DFT (r2SCAN) run on low quartz (silica), substitutional N impurity at the O site complexed with a Cu interstitial (N_O–Cu_i), most stable configuration of each charge state (remark: the supercell may bias an open shell's anisotropy; not checked against measurements) finished: lowest principal value of the elastic dipole tensor for q = +1, E_F = E_VBM (positive = expansive) = 0.6 eV, middle of the three eigenvalues of the elastic dipole P, charge state q = +1, Fermi level pinned at the VBM, P > 0 for expansion = 3.8 eV, highest principal component of the elastic dipole tensor, P_max (charge state +1, Fermi level at the valence band maximum, positive for expansion of the host) = 5.3 eV
DFT (r2SCAN) run on amorphous InGaZnO4 (cooled at 3 K/ps), O atom (bonded to 1 In, 1 Ga and 1 Zn; 3.18 Å from the defect) at an O vacancy holding two H (charge +2; as one H on metal and a hydroxyl; the missing O was bonded to 3 In and 1 Zn; nearest metals In at 2.1 Å, In at 2.1 Å, In at 2.6 Å, Zn at 2.7 Å and Ga at 3.2 Å) (remark: not checked against measurements; a learned potential made the glass; without the cell's charged background, about 0.2 eV higher per unit of positive charge; with the core hole its sign may differ) finished: initial-state ΔBE(O 1s) vs. the O mean in the defect-free film = -0.15 eV, initial-state oxygen 1s core-electron binding energy minus that of the same atom without the defect = 0.00 eV